Simulation summary

1. Zn at the Σ17 (410)[001] symmetric tilt grain boundary in fcc Cu, substituting on the most compressed Cu site, one solute atom per 0.79 nm²: DFT-r2SCAN (remark: this method missed its lab check) segregation energy from substitutional solution in bulk copper (negative when the solute is bound) 0.03 eV